Calculated properties

DFT (r2SCAN) run on HfOsSi [Ima2] finished: plasma frequency = 2.46 eV, rms Fermi velocity = 3.86 ×10⁵ m/s, resistivity times mean free path = 33.9 ×10⁻¹⁶ Ω m², lowest plasma frequency = 1.60 eV, highest plasma frequency = 3.57 eV, resistivity times mean free path along best axis = 18.0 ×10⁻¹⁶ Ω m²